Computed values

triclinic AgCu7 (P-1) | r²SCAN | calculated band gap 0.00 eV
Ce2U2O7 (Fd-3m) | HSE06 | calculated band gap 0.64 eV
CoB2O4 (C2/c) | HSE06 | calculated band gap 4.25 eV
orthorhombic ZrCaO3 (Cmcm) | HSE06 | calculated band gap 5.21 eV